Compound & System & Functional & Remark & Smallest pseudocubic lattice constant [angstrom] & Median of the three pseudocubic lattice parameters [angstrom] & Longest pseudocubic lattice parameter [angstrom] \\
\hline
monoclinic P21/c-phase ZrO₂ containing Si on 12.5% of the cation sites, with the dopants filling one cation plane and then the adjacent one, normal to the polar phase's c axis & variable-cell relaxation to zero stress, Zr₂₈Si₄O₆₄ supercell & r²SCAN+rVV10 & not checked against measurements; the monoclinic phase is strongly distorted & 5.020 & 5.136 & 5.377 \\